With r²SCAN+rVV10, we obtain for aragonite-type LaBO3 an elastic shear modulus of 53 GPa and an elastic modulus of 138 GPa.

With an optimally tuned hybrid (PBE-based), we obtain for Ca2PN3 (Cmce) a calculated difference between the minimum direct gap and the fundamental gap with the optimally tuned hybrid functional of 0.04 eV, a tuned short-range exact-exchange mixing parameter of 23.6 % and a second central moment of the Wannier function used in the tuning procedure of 1.95 Å².

With DFT-HSE06, we obtain for LiSr2ReO6 (I4/m) an average volume per atom of 12 Å^3/atom.

With DFT-PBEsol, we obtain for the (112) face of NbAs (I4_1md) a surface energy of 2.1 J/m².